DFT-PBEsol run on In2AlGa3N2As4 [P1, triclinic] finished: V/N = 19.7 A^3/atom
DFT-PBEsol run on Sc3TiIr4 [P4/mmm, tetragonal] finished: electronic DOS in a window of about ±0.4 eV centered on the Fermi energy = 0.521 states/eV per atom
DFT-PBEsol run on Zr5C4 [R-3m], (10-11) surface, 5.7 Å film finished: surface energy per unit area = 3.27 J m-2
MACE-MPA-0 (machine-learned potential) run on SrCa2ZnN [Pmmm, orthorhombic], Ba_Sr defect, substitution level 1/6 finished: ΔE_sub = 0.38 eV
PET-MAD-S 1.6 (machine-learned potential) run on Ge3Si4C3 [Cm] finished: modulus of rigidity (Hill average) = 90.83 GPa, E_Hill = 221.9 GPa, maximum zone-centre phonon frequency ω_max of the modelled cell = 774.6 cm-1, Poisson's ratio νH in the Hill approximation = 0.221, empirically predicted hardness HV = 13.72 GPa, vL (polycrystal) = 7.696 km s⁻¹
rMS-RPBEl run on Cr3Si [Pm-3n, cubic], Ag_Cr defect, substitution level 1/24 (remark: doubtful: it includes the strain energy of another functional's geometry) finished: ΔE_sub = 3.28 eV
DFT-PBEsol run on Ba4IrCuZn2 [P-6m2], (11-20) surface, 11.1 Å film finished: work function = 2.62 eV
r2SCAN+rVV10 run on LaFeCoB2 [I-4m2], neutral B vacancy, 25-atom cell finished: electronic DOS in a window of about ±0.4 eV centered on the Fermi energy = 0.568 states/eV per atom, spin polarization near the Fermi level = -24.66 %, cell spin magnetic moment = 5.301 μ_B, largest on-site spin moment = 2.305 μ_B
DFT-PBEsol run on (0 1 0) ScO2 surface [C2/m, monoclinic], 8.4 Å thick finished: conduction band minimum below the vacuum level = 1.85 eV
DFT (r2SCAN) run on Zr2PdSi2 [P4/mbm, tetragonal], neutral Pd_Zr defect, 40-atom simulation cell finished: average outward displacement of the defect's nearest neighbors = -0.023 angstrom, maximum atomic displacement in the host lattice = 0.108 angstrom
MS-B86bl run on Sc6Ru4CuAu [I4/mmm, tetragonal] finished: electronic DOS in a window of about ±0.4 eV centered on the Fermi energy = 0.480 states/eV per atom
DFT (r2SCAN) run on MgGeN2 [P21/c, monoclinic] finished: V/N = 12.4 A^3/atom
r2SCAN+rVV10 run on (11-20) CoNiCu3 surface [R3m, rhombohedral], 5.0 Å thick finished: computed band gap = 0.00 eV
r2SCAN+D3(BJ) run on HfSe2 [R-3m, rhombohedral], two-dimensional structure, 2-layer stack finished: cleaving energy = 0.33 J m-2
WC run on (1 0 0) La2Mn2O3Se2 surface [I4/mmm, tetragonal], 6.0 Å thick (remark: not the ground state; doubtful: it includes the strain energy of another functional's geometry) finished: surface energy per unit area = 1.03 J m-2
SCAN run on (1 0 0) orthorhombic BeSiN2 surface [Pna21, orthorhombic], 12.4 Å thick finished: computed band gap = 2.85 eV
hybrid DFT (HSE06) run on MgCdZn3Te5, (010)-oriented film, about 9 Å thick, orientation given in the ordered crystal's axes, with oxygen in place of the outermost tellurium finished: conduction band minimum below the vacuum level = 3.74 eV
DFT (r2SCAN) run on Ga3Al4As7 [Imm2, orthorhombic], Se_As defect (site 2 of 4), substitution level 1/14 finished: a = 4.061 angstrom, b = 28.03 angstrom, c = 5.662 angstrom, mean dopant–neighbour distance over the 4 closest atoms = 2.546 angstrom, ΔV/V (per-atom volumes) = 0.809 %
rMS-RPBEl run on MgMn2P2O8F2 [P-1, triclinic] finished: largest on-site spin moment = 3.700 μ_B
hybrid DFT (HSE06) run on akimotoite (MgSiO3) [R-3], Re substituting for Si, 1 in 8 (remark: doubtful: differences from other cells or methods may come from unequal k-meshes, smearings or other settings) finished: largest on-site spin moment = 1.713 μ_B
SevenNet-0+D3(BJ) (machine-learned potential) run on Zr4Se3S [C2, monoclinic] finished: modulus of rigidity (Hill average) = 39.94 GPa, E_Hill = 108.2 GPa, maximum zone-centre phonon frequency ω_max of the modelled cell = 285.0 cm-1, ΔH_mix relative to ZrS (I41md) and ZrSe (I41md) = 3.833 meV/atom, Poisson's ratio νH in the Hill approximation = 0.354, vL (polycrystal) = 5.083 km s⁻¹
MACE-MPA-0 (machine-learned potential) run on NbW2Mo [Immm, orthorhombic] finished: bulk modulus K = 315 GPa
v2-sregTM run on BaPtIn3 [I4mm], (100) surface, 9.5 Å film finished: computed band gap = 0.00 eV
r2SCAN+SOC run on CaPt4Ga6 [P-6m2, hexagonal], Hg_Ga defect (5-fold site), substitution level 1/18 (remark: doubtful: it includes the strain energy of another functional's geometry) finished: ΔE_sub = 1.31 eV